Computed values

Crystal; Space group; Functional; Computed Eg [eV]
CaBrCl; Pbca; r2SCAN+rVV10; 5.26
MgSeO3; Pnma; hybrid DFT (HSE06); 5.60
Cs4ZrTe3Se; R3c; hybrid DFT (HSE06); 3.20
Pt5AgP (platinum silver phosphide); P4/mmm; r2SCAN+rVV10; 0.00